[RPBE on r2SCAN geometries] rhodium monosilicide (RhSi) (Pnma), silver diffusion by exchange with a vacancy, Rh-site species + V_Rh pair, cell setting with b < a < c (remark: the same calculation in r2SCAN missed its lab check; an upper bound): diffusion activation energy at constant vacancy concentration = 2.49 eV
[PBEsol on r2SCAN geometries] IrAl (Pm-3m), antimony diffusion by exchange with a vacancy, Ir-site substitutional–vacancy pair, vacancy also on the Ir site (remark: the same calculation in r2SCAN missed its lab check; may not be converged with the cell's size; an upper bound): diffusion activation energy at constant vacancy concentration = 3.83 eV
[PBEsol on r2SCAN geometries] zirconium(IV) carbide (ZrC) (Fm-3m), iron diffusion by exchange with a vacancy, C-site substitutional–vacancy pair, vacancy also on the C site (remark: the same calculation in r2SCAN missed its lab check): diffusion activation energy at constant vacancy concentration = 1.59 eV
[optB86b-vdW on r2SCAN geometries] Ti2AlC (P63/mmc), Ni migration by the vacancy mechanism, on Al's site, paired with a vacancy of Al (remark: the same calculation in r2SCAN missed its lab check; a lower path may be missing): diffusion activation energy at constant vacancy concentration = 0.66 eV
[r2SCAN] MoC (P-6m2), Au migration by the vacancy mechanism, on Mo's site, paired with a vacancy of Mo (remark: this method missed its lab check): diffusion activation energy at constant vacancy concentration = 2.48 eV